Computed values

SCAN predicts that KTlZn2P2 (P-3m1) has a CBM effective mass of 0.35 m_e. r²SCAN predicts that GaNaO$_{2}$ (R$\bar{3}$m, rhombohedral) (in the AgGaO$_{2}$ lattice) has a CBM effective mass of 0.31 m_e. GLLB-SC predicts that BrGeI (C2/m, monoclinic) has a CBM effective mass of 0.38 m_e. LDA gives ScIn3AlN5 (Imm2) a CBM effective mass of 0.13 m_e.